Q: What does DFT-r2SCAN give for monoclinic Mg$_{5}$CdO$_{6}$ (space group No. 12)?
A: The theoretical bandgap energy is 3.50 eV.